Calculated properties

Calculations on the polar Pca2₁ phase of HfO₂ with 12.5 cat.% Gd and compensating vacancies on 3.12% of O sites ((111) film, εxx = εyy = -2%, single SQS cell (Hf₂₈Gd₄O₆₂)) with HSE06 on r2SCAN+rVV10 geometries (remark: not checked against measurements; 4f levels left out) yield a calculated band-gap energy (counting any defect levels) of 5.41 eV. With DFT (LDA), we obtain for wurtzite AlN with Si on 8.33% of the cation sites and C on 8.33% of the anion sites (stress-free, one quasi-random Al44Si4C4N44 cell) (remark: the same calculation in HSE06 missed its lab check) a calculated band-gap energy (counting any defect levels) of 3.82 eV. Calculations on B3-type AlN with cation-site occupancies of 8.33% Mg and 8.33% Ti (fully relaxed Al₄₀Mg₄Ti₄N₄₈ supercell, one special quasi-random structure) with DFT-PBEsol (remark: the same calculation in HSE06 missed its lab check) yield a calculated band-gap energy (counting any defect levels) of 1.81 eV. Calculations on Zr-doped SrTiO₃ perovskite (1 Zr replacing Ti per 4 f.u.) (coherently strained (001) film, biaxial ε∥ = -1%, P1 symmetry) with HSE06 on r2SCAN+rVV10 geometries (remark: not checked against measurements; for one orientation of the dopants) yield a calculated band-gap energy of 3.60 eV. Calculations on monoclinic (P21/c) ZrO₂ with Y on 6.25% and Si on 3.12% of cation sites and compensating vacancies on 1.56% of O sites (fully relaxed Zr₂₉Y₂SiO₆₃ supercell, one special quasi-random structure) with hybrid DFT (HSE06) (remark: not checked against measurements) yield a calculated band-gap energy (counting any defect levels) of 5.42 eV. Calculations on P42/nmc tetragonal ZrO₂ containing 9.38% yttrium and 9.38% vanadium on the metal sites (fully relaxed Zr₂₆Y₃V₃O₆₄ supercell, one special quasi-random structure) with hybrid DFT (HSE06) (remark: not checked against measurements) yield a calculated band-gap energy (counting any defect levels) of 3.94 eV. With HSE06 on r2SCAN+rVV10 geometries, we obtain for Sc-doped wurtzite GaN (50% of cations replaced), dopants in full columns along [0001] (stress: 0, cell: Ga₂₄Sc₂₄N₄₈, polarization reversal path: lowest found without constraints, formula units switched: 48) a calculated band-gap energy (at the transition state) of 2.73 eV. With HSE06 on r2SCAN+rVV10 geometries, we obtain for rutile TiO₂ with 1 Ti replaced by Ge in a supercell of 8 formula units (fully strained epitaxial (101) film on MoO₂, P1 phase) (remark: not checked against measurements) a calculated band-gap energy of 3.70 eV. Calculations on Ti-doped polar orthorhombic ZrO₂ (Pca2₁) with Ti on 6.25% of cation sites (-2% biaxial strain relative to the polar phase's (001) plane, lowest-energy orientation for this phase, one Zr₃₀Ti₂O₆₄ SQS cell) with DFT (LDA) (remark: not checked against measurements) yield a calculated band-gap energy (counting any defect levels) of 3.06 eV. Calculations on Sc-doped m-ZrO₂ (P21/c), 6.25 cat% Sc, with 1.56% compensating O vacancies (+1% biaxial strain relative to the polar phase's (111) plane, lowest-energy orientation for this phase, one Zr₃₀Sc₂O₆₃ SQS cell) with DFT (LDA) (remark: not checked against measurements) yield a calculated band-gap energy (counting any defect levels) of 3.42 eV. With hybrid DFT (HSE06), we obtain for wurtzite GaN containing 4.17 at.% lanthanum relative to total cations (fully relaxed Ga₄₆La₂N₄₈ supercell, one special quasi-random structure) (remark: this method missed its lab check) a calculated band-gap energy (counting any defect levels) of 3.09 eV. With hybrid DFT (HSE06), we obtain for m-phase HfO₂ (P21/c) containing lanthanum at 3.12% and niobium at 3.12% of all cations (fully relaxed Hf₃₀LaNbO₆₄ supercell, one special quasi-random structure) (remark: not checked against measurements) a calculated band-gap energy (counting any defect levels) of 4.56 eV. Calculations on wurtzite Al0.75Sc0.25N with Zn on 4.17% of the cation sites and O on 4.17% of the anion sites (stress-free, one quasi-random Al34Sc12Zn2N46O2 cell) with DFT (LDA) (remark: the same calculation in HSE06 missed its lab check) yield a calculated band-gap energy (counting any defect levels) of 3.08 eV. With HSE06 on r2SCAN+rVV10 geometries, we obtain for bulk wurtzite Al0.67Sc0.33N (ordered alloy with zigzag chains of the rarer cation, at +2% biaxial strain in its (0001) plane) (remark: not checked against measurements) a calculated band-gap energy of 3.60 eV. Calculations on polar orthorhombic (Pca21) ZrO₂ with Lu on 6.25% of the cation sites and Nb on 6.25% of the cation sites (zero stress, single Zr₂₈Lu₂Nb₂O₆₄ SQS, lowest-energy unconstrained switching path found, 32 f.u. reversed) with HSE06 on r2SCAN+rVV10 geometries yield a calculated band-gap energy (at the transition state) of 4.86 eV. Calculations on the polar Pca2₁ phase of ZrO₂ with 12.5 cat.% Y and compensating vacancies on 3.12% of O sites ((111) film, εxx = εyy = 0%, single SQS cell (Zr₂₈Y₄O₆₂)) with HSE06 on r2SCAN+rVV10 geometries (remark: not checked against measurements; a more distorted form of the stress-free polar phase is lower) yield a calculated band-gap energy (counting any defect levels) of 4.96 eV. Calculations on TiO₂ with a rutile-type crystal structure (coherently strained (001) film, biaxial ε∥ = 0%, I212121 symmetry) with DFT-PBEsol (remark: not checked against measurements; its symmetry isn't settled) yield a calculated band-gap energy of 1.87 eV. Calculations on antipolar orthorhombic (Pbca) HfO₂ doped with 6.25 cat.% Si (0% biaxial strain relative to the polar phase's (111) plane, lowest-energy orientation for this phase, one Hf₃₀Si₂O₆₄ SQS cell) with r2SCAN+rVV10 (remark: not checked against measurements) yield a calculated band-gap energy (counting any defect levels) of 4.39 eV. With HSE06 on r2SCAN+rVV10 geometries, we obtain for P42/nmc tetragonal HfO₂ containing 12.5% gallium and 12.5% niobium on the metal sites (fully relaxed Hf₂₄Ga₄Nb₄O₆₄ supercell, one special quasi-random structure) (remark: not checked against measurements; the tetragonal cell is distorted, and is tetragonal only on average) a calculated band-gap energy (counting any defect levels) of 4.63 eV. Calculations on rock salt AlN with Si on 12.5% of the cation sites and compensating vacancies on 4.17% of the cation sites (stress-free, one quasi-random Al40Si6N48 cell) with r2SCAN+rVV10 (remark: the same calculation in HSE06 missed its lab check) yield a calculated band-gap energy (counting any defect levels) of 4.73 eV. With HSE06 on r2SCAN+rVV10 geometries, we obtain for Hf₀.₇₅Zr₀.₂₅O₂ in the polar orthorhombic Pca2_1 phase (unstressed, one Hf₂₄Zr₈O₆₄ SQS, uniform polarization inversion, SA-type oxygen displacement across the cation planes, Pbcm structure on the path) a calculated band-gap energy (at the transition state) of 5.81 eV. Calculations on Gd-doped layered hexagonal GaN (16.7% of cation sites, layers held flat) (-3% biaxial strain relative to the wurtzite phase's (0001) plane, one Ga₄₀Gd₈N₄₈ SQS cell) with HSE06 on r2SCAN+rVV10 geometries (remark: this method missed its lab check; 4f levels left out) yield a calculated band-gap energy (counting any defect levels) of 2.28 eV. Calculations on Al,F-codoped polar orthorhombic ZrO₂ (Pca2₁) with Al on 6.25% of cation sites and F on 3.12% of anion sites (zero stress, single Zr₃₀Al₂O₆₂F₂ SQS, lowest-energy unconstrained switching path found, 32 f.u. reversed) with HSE06 on r2SCAN+rVV10 geometries yield a calculated band-gap energy (at the transition state) of 5.54 eV. With HSE06 on r2SCAN+rVV10 geometries, we obtain for a rutile TiO₂ supercell (8 formula units) with 1 Sc and 1 P substituting for Ti atoms (energetically most favorable arrangement found, stress-free monoclinic cell (Cm)) (remark: not checked against measurements) a calculated band-gap energy of 3.65 eV.